{"compound": "tetragonal Zr5Te4(110) on top of rock-salt KH(100)", "method": "r2SCAN+rVV10 with HSE06 band edges", "remark": "this method failed a lab check: a barrier's change between two metals on one substrate", "n-type SBH [eV]": 1.36, "p-type SBH [eV]": 3.14}
{"compound": "film of Tl(0001) on zinc blende-structured SiC(110)", "method": "r2SCAN+rVV10 with HSE06 band edges", "n-type SBH [eV]": 0.57}
{"compound": "body-centered tetragonal In(001) on top of tetragonal MgF2(100)", "method": "r2SCAN+rVV10 with HSE06 band edges", "remark": "this method failed a lab check: a barrier's change between two metals on one substrate", "n-type SBH [eV]": 1.96, "p-type SBH [eV]": 7.68}
{"compound": "AlGaAs2(001) with an IrSi overlayer", "method": "r2SCAN with HSE06 band edges", "remark": "this method failed a lab check: a barrier's change between two contacts on one III–V crystal; this method failed a lab check: a barrier's change between two nitrides or other such compounds on Si or Ge", "n-type SBH [eV]": 0.94, "p-type SBH [eV]": 0.80}